Simulation summary

a 4-layer stack of MoSe2 in AbA BcB CbC AcA stacking, sites lettered from the bottom, anions in capitals by DFT (LDA) (remark: not checked against measurements) => lattice constant (fixed at the lone layer's) 3.244 Å, electrostatic potential step (vacuum above minus below) 0.0 mV, out-of-plane 2D polarization (positive upward) 0.000 pC/m
isolated Cu adatom on Mo(110) with 25% Ga in the top layer by transition-state theory on PBEsol with r²SCAN+rVV10's prefactor (remark: not checked against measurements; the added element's arrangement is assumed; the prefactor is assumed, and may be tenfold off) => rate per path of exchange with a surface atom (25 °C) 0.00056 s⁻¹, rate per path of exchange with a surface atom (100 °C) 0.68 s⁻¹, rate per path of exchange with a surface atom (250 °C) 2200 s⁻¹, rate per path of exchange with a surface atom (400 °C) 200000 s⁻¹
perovskite SrTiO3 with 1 Zr for Ti in 4 formula units, (001) film clamped to the lattice of SrRuO3, space group P4 by r²SCAN+rVV10 (remark: not checked against measurements; functionals give different space groups; for one orientation of the dopants) => strain energy relative to the stress-free cell 2.3 meV per formula unit, mean in-plane stress (positive if tensile) -1.3 GPa, imposed biaxial strain (positive if tensile) -1.09 %
transition state 2 of the aqueous-phase InCl2(H2O)-PH2 + HBr reaction (In–P scission, cluster model of InP), 3 further explicit waters, etchant at 1 mol/L, its parts already together, a path on which the metal first binds the new group; at this point: H transfer by B3LYP-D4/C-PCM => In-P distance (bond to the leaving group) 2.533 Å, magnitude of the imaginary frequency 964 cm-1